Computed values

Task: estimate the vdW-DF3-opt2 result for a neutral Ba vacancy (3-fold site) in Ba5As2 (space group P-1) (28-atom cell, As-rich) (remark: doubtful: it includes the strain energy of another functional's geometry).
Answer: ΔEf 0.1 eV

Q: What does LDA give for neutral Te on the Se site (site 2 of 3) in ordered Pb2SnSe1.5Te1.5 (space group P1) (24-atom cell, from the pure elements) (remark: doubtful: it includes the strain energy of another functional's geometry)?
A: The ΔEf is 0.4 eV.

Measurements on W (Im-3m) find a mean surface energy of 3 J/m².
Q: What does HSE06 give for the (110) W surface (space group Pm-3n) (11.6 Å film) (remark: doubtful: it includes the strain energy of another functional's geometry)?
A: The surface formation energy is 4.1 J m-2.

Task: estimate the r2SCAN result for a (110)-oriented surface of Rh2ZnB (rhodium zinc boride) (space group Cmcm) (11.2 Å film).
Answer: theoretical band gap 0.0 eV

Task: estimate the SCAN+rVV10 result for Pb substituting for Ga (site 2 of 3) in Y-Pd-Au-Ga compound Y2PdAu3Ga4 (space group C222) (1 in 12) (remark: doubtful: it includes the strain energy of another functional's geometry).
Answer: substitution energy 1.4 eV

Q: What does r2SCAN give for neutral Ge on the C site (site 2 of 4) in ordered Si0.25Ge0.75C (space group Cm) (32-atom cell, from the pure elements)?
A: The ΔEf is 4.2 eV.

Task: estimate the PBEsol+D3 result for a (110)-oriented surface of Cs5AgBr4 (cesium silver bromide) (space group I4/mmm) (10.8 Å film).
Answer: theoretical smallest direct gap 2.035 eV

Q: What does r2SCAN give for Fe substituting for Bi in La7Bi2SbN2 (space group I4/mmm) (1 in 4)?
A: The a-axis lattice constant is 5.055 Å, the c is 26.52 Å, the mean distance between the dopant and its 9 nearest neighbours is 3.410 Å and the ΔV/V (per-atom volumes) is -1.522 %.

Q: What does WC give for the (11-20) surface of Au3Ag3In2 (space group P3m1) (4.4 Å film) (remark: doubtful: it includes the strain energy of another functional's geometry)?
A: The surface formation energy is 1.1 J m-2.

Q: What does PBEsol give for ordered In0.6Al0.4P0.2Sb0.8 (space group Cm)?
A: The theoretical band gap is 0.2 eV.

Task: estimate the HSE06 result for the (11-20) ordered GaP0.5Sb0.5 surface (space group P3m1) (8.1 Å film).
Answer: theoretical band gap 1.7 eV

Task: estimate the HSE06 result for the (110) surface of Ta8Nb3 (space group C2/m) (4.4 Å film).
Answer: mean density of states in a window of roughly ±0.2 eV centred on EF 0.812 states/eV per atom